DFT results

compound, symmetry, system, method, remark, result
B1 indium nitride(001) surface, -, film thickness 4.7 Å, LDA (VWN), doubtful: it includes the strain energy of another functional's geometry, surface energy 1.1 J m-2
Cu2AlInF8, Immm, -, DFT-r2SCAN, doubtful: it includes the strain energy of another functional's geometry, formation enthalpy -2.5 eV per atom
LaLu5Sc2O12, "Cm, No. 8", -, DFT-r2SCAN, -, density ρ 8.024 g/cm3; mean nearest-neighbour (NN) spacing 2.130 Å; unit-cell edge length a 11.01 Å; cell parameter along the b axis 8.799 Å; c 5.538 Å; conventional unit cell angle β 90.08 deg
YSi2TaO8, "I-4m2, No. 119", -, DFT-r2SCAN, -, unit-cell edge length a 6.671 Å; c 5.949 Å